Simulation summary

At the DFT (PBEsol) level, IrCuZnGa [I-4m2] shows a V/N of 13.1 Å^3/atom. According to DFT (r2SCAN), In$_2$Ga$_2$AlP$_5$ [R3m] has a V/N of 22.5 Å^3/atom.